DFT results

We ran r2SCAN-L on a neutral nickel vacancy (VNi) in AuNi₄Ti in F-43m, No. 216 (24-atom simulation cell, with respect to the elemental phases) (remark: doubtful: it includes the strain energy of another functional's geometry) and found that its energy of formation is 1.15 eV.
When a neutral chlorine vacancy (VCl) (site 2 of 3) in MnCaCl₆ in C2, No. 5 (32-atom simulation cell, with respect to the elemental phases) is calculated with LDA (remark: doubtful: it includes the strain energy of another functional's geometry), the energy of formation is 1.39 eV.
When a neutral ruthenium vacancy (VRu) in Ru₄YLa in F-43m, No. 216 (24-atom simulation cell, with respect to the elemental phases) is calculated with rev-vdW-DF2 (remark: doubtful: it includes the strain energy of another functional's geometry), the energy of formation is 1.31 eV.
When a neutral silver interstitial (Agᵢ) in ZnAgYLa in P4mm, No. 99 (32-atom simulation cell, with respect to the elemental phases) is calculated with SOGGA (remark: doubtful: it includes the strain energy of another functional's geometry), the energy of formation is 0.93 eV.
When a neutral Se vacancy (3-fold site) in LaRh6Se8 in R-3 (30-atom cell, from the pure elements) is calculated with r2SCAN-L (remark: doubtful: it includes the strain energy of another functional's geometry), the energy of formation is 1.95 eV.
When a neutral indium vacancy (VIn) in Al₃InP₃As in C2, No. 5 (48-atom simulation cell, with respect to the elemental phases) is calculated with PBEsol, the energy of formation is 2.92 eV.
We ran r2SCAN+rVV10 on a neutral W-on-S antisite (site 5 of 7) in W3MoS7Se in Pm (24-atom cell, from the pure elements) and found that its energy of formation is 6.53 eV.
When a neutral cesium vacancy (VCs) in MnNaCs₂H₆ in P-3m1, No. 164 (30-atom simulation cell, with respect to the elemental phases) is calculated with MS2 (remark: doubtful: it includes the strain energy of another functional's geometry), the energy of formation is 1.65 eV.
We ran LDA on a neutral selenium interstitial (Seᵢ) in La₂AsSe in P4/mmm, No. 123 (32-atom simulation cell, with respect to the elemental phases) (remark: doubtful: it includes the strain energy of another functional's geometry) and found that its energy of formation is 0.54 eV.
We ran rSCAN on a neutral Ag vacancy in CaAg2Ge2 in I4/mmm (25-atom cell, from the pure elements) (remark: doubtful: it includes the strain energy of another functional's geometry) and found that its energy of formation is 0.84 eV.
When a neutral aluminum vacancy (VAl) (next to 4 N) in Al₃N₂P in I-4m2, No. 119 (54-atom simulation cell, with respect to the elemental phases) is calculated with PET-OMAD-S (machine-learned potential), the energy of formation is 4.39 eV.
We ran r2SCAN+D3(BJ)-ATM on a neutral strontium antisite on the magnesium site (SrMg) (site 2 of 3) in Mg₉Ca₂Sr in R-3m, No. 166 (48-atom simulation cell, with respect to the elemental phases) and found that its energy of formation is 0.79 eV.
We ran SevenNet-0 (machine-learned potential) on a neutral platinum vacancy (VPt) in Pt₄Y₃Ge₄ in C2/m, No. 12 (33-atom simulation cell, with respect to the elemental phases) and found that its energy of formation is 1.42 eV.
We ran vdW-DF on a neutral aluminum antisite on the indium site (AlIn) in AlIn₂ScN₄ in R-3m, No. 166 (32-atom simulation cell, with respect to the elemental phases) (remark: doubtful: it includes the strain energy of another functional's geometry) and found that its energy of formation is -3.19 eV.
When a neutral arsenic vacancy (VAs) (site 6 of 7) in Ga₆InAs₇ in R3m, No. 160 (42-atom simulation cell, with respect to the elemental phases) is calculated with r2SCAN (remark: doubtful), the energy of formation is 3.53 eV.
We ran mBEEF on a neutral Ge-on-Nb antisite in Nb2Mn3Ge in R-3m (24-atom cell, from the pure elements) (remark: doubtful: it includes the strain energy of another functional's geometry) and found that its energy of formation is 0.59 eV.